Calculated properties

When the etch step (*Si)3Si• + HCl(g) → (*Si)3SiCl + H(g) (the dangling bond taking Cl from HCl) on Si(111) with one F on each top Si atom (1.15 nm² slab cell) is calculated with transition-state theory on HSE06-D3(BJ)//r2SCAN+rVV10 with a ωB97M-V cluster correction (remark: r2SCAN+rVV10 missed its lab check on barriers; semilocal DFT tends to lower or remove radicals' barriers), the log10 r (r in s⁻¹ per free site) from the gas phase at 1 Torr, 25 °C is -8.5, the log10 r (r in s⁻¹ per free site) from the gas phase at 1 Torr, 250 °C is -3.1, the log10 r (r in s⁻¹ per free site) from the gas phase at 1 Torr, 600 °C is 0.0, the log10 of the rate constant (s⁻¹) from the adsorbed state at 25 °C is -3.2 and the log10 of the rate constant (s⁻¹) from the adsorbed state at 250 °C is 3.6.